| crystal | symmetry | method | V/N [Å3/atom] |
|---|---|---|---|
| Na4AgAlSn2 | C2/m | PET-OMAD-S (machine-learned potential) | 26.0 |